Within PBE0-D3(BJ)//ωB97X-D3(BJ), the product-side complex along the gas-phase abstraction path from TiCl$_4$ + GeH$_3$ to TiCl$_3$ + GeH$_3$Cl (spin multiplicity 2) (remark: not checked against measurements) is found to have an enthalpy at 298 K relative to the separated reactants of -93.6 kJ/mol. Within ωB97M-V//ωB97X-D3(BJ), the product complex of the gas-phase abstraction SiH(N(CH3)2)3 + O → SiH(N(CH2)(CH3))(N(CH3)2)2 + OH (total spin 1) (remark: not checked against measurements) is found to have an enthalpy at 298 K relative to the separated reactants of -76.0 kJ/mol. Within ωB97M-V//ωB97X-D3(BJ), the reactant complex of the gas-phase oxidative addition Ru(tmm)(CO)2 + H2S → RuH(tmm)(SH)(CO)2 (singlet; tmm: trimethylenemethane) (remark: not checked against measurements) is found to have an enthalpy at 298 K relative to the separated reactants of -106.0 kJ/mol. the reactant complex for gas-phase oxidative addition of CH$_3$CH$_2$I to RhH(CO)$_3$ to give RhH(C$_2$H$_5$)I(CO)$_3$ (total electron spin 0) was studied in PBE0-D3(BJ)//ωB97X-D3(BJ) (remark: not checked against measurements), where its enthalpy at 298 K relative to the separated reactants equals -35.7 kJ/mol. the reactant complex of the gas-phase ligand exchange TaH3Cp2 + Al(CH3)3 → TaH3(CH3)Cp + Al(CH3)2Cp (total electron spin 0) was studied in ωB97M-V//ωB97X-D3(BJ) (remark: not checked against measurements), where its enthalpy at 298 K relative to the separated reactants equals -71.3 kJ/mol. Within ωB97M-V//ωB97X-D3(BJ), the entrance-channel complex of the gas-phase Sn(CH$_3$O)$_3$(CH$_3$) + CH$_3$OH → Sn(CH$_3$O)$_4$ + CH$_4$ protolysis (total electron spin 0) (remark: not checked against measurements) is found to have an enthalpy at 298 K relative to the separated reactants of -43.9 kJ/mol. Within PW6B95-D3(BJ)//ωB97X-D3(BJ), the reactant complex of the gas-phase abstraction Cu(P(CH3)3)(acac) + OH → Cu(CH3C(O)CHC(CH2)O)(P(CH3)3) + H2O (doublet; acac: acetylacetonate) (remark: not checked against measurements) is found to have an enthalpy at 298 K relative to the separated reactants of -196.0 kJ/mol. the reactant complex of the gas-phase ligand exchange MoCl5 + In(CH3)3 → Mo(CH3)Cl4 + In(CH3)2Cl (doublet) was studied in r2SCAN-D4//ωB97X-D3(BJ) (remark: not checked against measurements), where its enthalpy at 298 K relative to the separated reactants equals -34.2 kJ/mol. the pre-reaction complex of the gas-phase ligand exchange Ta(CH$_3$)$_2$Cl$_3$ + Al(CH$_3$)$_3$ → Ta(CH$_3$)$_3$Cl$_2$ + Al(CH$_3$)$_2$Cl (total electron spin 0) was studied in ωB97M-V//ωB97X-D3(BJ) (remark: not checked against measurements), where its enthalpy at 298 K relative to the separated reactants equals -30.9 kJ/mol. the reactant-complex minimum on the gas-phase potential energy surface for the silylation CoCl$_2$ + SiHCl$_3$ → Co(SiCl$_3$)Cl + HCl (quartet state) was studied in r2SCAN-D4//ωB97X-D3(BJ) (remark: not checked against measurements), where its enthalpy at 298 K relative to the separated reactants equals -27.9 kJ/mol. Within r2SCAN-D4//ωB97X-D3(BJ), the reactant complex of the gas-phase abstraction Rh(EtCp)(cod) + CH3 → Rh(cyclo[C(CH2CH2)CHCHCHCH])(cod) + CH4 (doublet; cod: 1,5-cyclooctadiene) (remark: not checked against measurements) is found to have an enthalpy at 298 K relative to the separated reactants of -2.6 kJ/mol. the reactant complex of the gas-phase insertion MoCp2Cl2 + SiF2 → Mo(SiClF2)Cp2Cl (total electron spin 0) was studied in PW6B95-D3(BJ)//ωB97X-D3(BJ) (remark: not checked against measurements), where its enthalpy at 298 K relative to the separated reactants equals -75.8 kJ/mol. the encounter complex for gas-phase conversion of WO2Cl2 and AlH(CH3)2 into WH(O)2Cl and Al(CH3)2Cl by ligand exchange (spin multiplicity 1) was studied in r2SCAN-D4//ωB97X-D3(BJ) (remark: not checked against measurements), where its enthalpy at 298 K relative to the separated reactants equals -150.2 kJ/mol. the entrance-channel complex of the gas-phase VCl$_4$ + N$_2$H$_4$ → V(NH$_2$NH)Cl$_3$ + HCl protolysis (spin multiplicity 2) was studied in r2SCAN-D4//ωB97X-D3(BJ) (remark: not checked against measurements), where its enthalpy at 298 K relative to the separated reactants equals -85.8 kJ/mol. Within ωB97M-V//ωB97X-D3(BJ), the product complex of the gas-phase silylation Cu(dmap)2 + Si2H6 → Cu(SiH3)(dmap) + SiH3OCH(CH2N(CH3)2)(CH3) (doublet; dmap: 1-dimethylamino-2-propoxide) (remark: not checked against measurements) is found to have an enthalpy at 298 K relative to the separated reactants of -73.8 kJ/mol. Within PW6B95-D3(BJ)//ωB97X-D3(BJ), the reactant complex of the gas-phase ligand exchange Pt(CH3)3Cp + AlCl3 → Pt(CH3)3Cl + AlCpCl2 (total electron spin 0) (remark: not checked against measurements) is found to have an enthalpy at 298 K relative to the separated reactants of -68.7 kJ/mol. the reactant complex of the gas-phase oxidative addition Ru(cod)(CO)2 + H2O → RuH(cod)(OH)(CO)2 (singlet; cod: 1,5-cyclooctadiene) was studied in r2SCAN-D4//ωB97X-D3(BJ) (remark: not checked against measurements), where its enthalpy at 298 K relative to the separated reactants equals -26.6 kJ/mol. Within r2SCAN-D4//ωB97X-D3(BJ), the reactant complex of the gas-phase protolysis Ga(CH3)2(NH2) + NH3 → Ga(CH3)(NH2)2 + CH4 (singlet) (remark: not checked against measurements) is found to have an enthalpy at 298 K relative to the separated reactants of -61.5 kJ/mol. the reactant complex of the gas-phase protolysis MoO(CH3O)2Cl2 + CH3OH → MoO(CH3O)3Cl + HCl (singlet) was studied in PW6B95-D3(BJ)//ωB97X-D3(BJ) (remark: not checked against measurements), where its enthalpy at 298 K relative to the separated reactants equals -46.6 kJ/mol. the reactant-side complex in the gas-phase protolytic ligand exchange RhCl3 + CH3C(O)OH → Rh(CH3C(O)O)Cl2 + HCl (spin multiplicity 1) was studied in ωB97M-V//ωB97X-D3(BJ) (remark: not checked against measurements; a ground state's spin is unsure), where its enthalpy at 298 K relative to the separated reactants equals -124.3 kJ/mol. Within PBE0-D3(BJ)//ωB97X-D3(BJ), an intermediate minimum on the potential energy surface for the gas-phase ligand exchange Ni(CH$_3$)Cl + Al(CH$_3$)$_3$ → Ni(CH$_3$)$_2$ + Al(CH$_3$)$_2$Cl (2S + 1 = 3, old and new bonds coexisting) (remark: not checked against measurements) is found to have an enthalpy at 298 K relative to the separated reactants of -128.6 kJ/mol. Within PW6B95-D3(BJ)//ωB97X-D3(BJ), the product complex for the gas-phase ligand-exchange reaction WH$_3$F$_3$ + AlH$_3$ → WH$_4$F$_2$ + AlH$_2$F (total electron spin 0) (remark: not checked against measurements) is found to have an enthalpy at 298 K relative to the separated reactants of -260.5 kJ/mol. the reactant complex of the gas-phase abstraction Ir(EtCp)(CO)2 + O → Ir(cyclo[C(CH2CH2)CHCHCHCH])(CO)2 + OH (total spin 1) was studied in r2SCAN-D4//ωB97X-D3(BJ) (remark: not checked against measurements), where its enthalpy at 298 K relative to the separated reactants equals -78.2 kJ/mol. Within ωB97M-V//ωB97X-D3(BJ), the reactant complex of the gas-phase abstraction ScCp2Cl + CH3 → ScCp2 + CH3Cl (spin multiplicity 2) (remark: not checked against measurements) is found to have an enthalpy at 298 K relative to the separated reactants of -19.3 kJ/mol. Within PW6B95-D3(BJ)//ωB97X-D3(BJ), the product complex of the gas-phase protolysis Ir(cod)Cp + HI → Ir(cod)I + CpH (singlet; cod: 1,5-cyclooctadiene) (remark: not checked against measurements) is found to have an enthalpy at 298 K relative to the separated reactants of -47.4 kJ/mol. Within PBE0-D3(BJ)//ωB97X-D3(BJ), the pre-reaction complex of the gas-phase ligand exchange Ga(CH$_3$)$_3$ + SiCl(CH$_3$)$_3$ → Ga(CH$_3$)$_2$Cl + Si(CH$_3$)$_4$ (total electron spin 0) (remark: not checked against measurements) is found to have an enthalpy at 298 K relative to the separated reactants of -26.0 kJ/mol. Within PBE0-D3(BJ)//ωB97X-D3(BJ), the reactant complex of the protolysis reaction WOF4 + (CH3)2NNH2 → WO(CH3N(CH3)NH)F3 + HF in the gas phase (spin multiplicity 1) (remark: not checked against measurements) is found to have an enthalpy at 298 K relative to the separated reactants of -100.3 kJ/mol. an intermediate minimum on the potential energy surface for the gas-phase ligand exchange Rh(C$_2$H$_5$)$_2$Cl + Zn(C$_2$H$_5$)$_2$ → Rh(C$_2$H$_5$)$_3$ + Zn(C$_2$H$_5$)Cl (singlet, not on the pathway, new bonds present alongside those to be cleaved) was studied in PBE0-D3(BJ)//ωB97X-D3(BJ) (remark: not checked against measurements), where its enthalpy at 298 K relative to the separated reactants equals -75.4 kJ/mol. the reactant complex of the gas-phase oxidative addition Rh(Me-amd)(CO)2 + Cl2 → Rh(Me-amd)Cl2(CO)2 (singlet; Me-amd: N,N'-dimethylacetamidinate) was studied in r2SCAN-D4//ωB97X-D3(BJ) (remark: not checked against measurements), where its enthalpy at 298 K relative to the separated reactants equals -58.9 kJ/mol. the reactant complex for gas-phase oxidative addition of SiHCl$_3$ to Rh(CH$_2$CHCH$_2$)(CO) to give RhH(CH$_2$CHCH$_2$)(SiCl$_3$)(CO) (total electron spin 0) was studied in PW6B95-D3(BJ)//ωB97X-D3(BJ) (remark: not checked against measurements), where its enthalpy at 298 K relative to the separated reactants equals -101.6 kJ/mol. Within ωB97M-V//ωB97X-D3(BJ), the reactant complex of the gas-phase protolysis Ta((CH3)3CN)(N(CH3)2)3 + N2H4 → Ta((CH3)3CN)(N(CH3)2)2(NH2NH) + HN(CH3)2 (singlet) (remark: not checked against measurements) is found to have an enthalpy at 298 K relative to the separated reactants of -45.3 kJ/mol. Within PBE0-D3(BJ)//ωB97X-D3(BJ), an intermediate species formed as Mo(CH$_2$CHCH$_2$)$_4$ and HI undergo gas-phase protonolysis to Mo(CH$_2$CHCH$_2$)$_3$I and CH$_3$CHCH$_2$ (2S + 1 = 1, sole reacting bonds: old Mo-C, new H-C) (remark: not checked against measurements) is found to have an enthalpy at 298 K relative to the separated reactants of 14.0 kJ/mol.